Computed values

Calculations on a sheet of TaNbO2S2 [Cm] (1 layer) with DFT (PBE) yield a density of states within about 0.2 eV of the Fermi level of 0.388 states/eV per atom.
Calculations on a (010) slab of FeSb2 (roughly 13 Å in thickness, outermost Sb sites occupied by As) with WC yield a density of states within about 0.2 eV of the Fermi level of 0.651 states/eV per atom, a spin polarisation near the Fermi level of -34.68 % and a largest spin moment on one atom of 1.412 μB.
With DFT (PBEsol), we obtain for the (0001) surface of rhombohedral Sb [R-3m, rhombohedral] (thickness t = 14.7 Å) a density of states within about 0.2 eV of the Fermi level of 0.124 states/eV per atom.
Calculations on the (110) surface of γ-TiAl (thickness t = 10.0 Å) with DFT (PBE) yield a density of states within about 0.2 eV of the Fermi level of 0.915 states/eV per atom.
Calculations on a nanosheet of trigonal HfTe2 [P-3m1, trigonal] (layer count 2) with DFT-LDA yield a density of states within about 0.2 eV of the Fermi level of 0.284 states/eV per atom.
With DFT (PBE), we obtain for the (11-20) surface of rhombohedral AuAg3 [R-3m, rhombohedral] (thickness t = 4.4 Å) (remark: doubtful: the k-mesh, or the interpolation on it, may be too coarse) a density of states within about 0.2 eV of the Fermi level of 0.420 states/eV per atom.
With DFT (r2SCAN), we obtain for the (100) surface of TaWMo [Fmm2] (4.8 Å film) a density of states within about 0.2 eV of the Fermi level of 1.272 states/eV per atom.
With DFT (PBEsol), we obtain for a (11-20) slab of CoNiSi4 (approximately 9 Å thick, {110} in cubic notation, with platinum replacing the outermost cobalt) a density of states within about 0.2 eV of the Fermi level of 0.278 states/eV per atom.